First-principles data

Te in 3 µm of silicon, doped to 5e14 cm⁻³
functional: PBE plus HSE06's difference at one k-point, with HSE06 band edges
depth of the last level below the conduction band edge: 0.210 eV